First-principles data

1. HfO2/SiO2 on strained Si0.5Ge0.5(001) lattice-matched in plane to Si, O atom (bonded to 2 Si at 1.64 to 1.65 Å with an angle of 167°; 2.6 Å into the amorphous SiO2 from the Si0.5Ge0.5/SiO2 interface at the channel's lower face) in a stack: HSE06 hybrid DFT (remark: one small model of the interface; the alloy is an ordered stand-in) q_IAO(O) in the ground state -0.91 e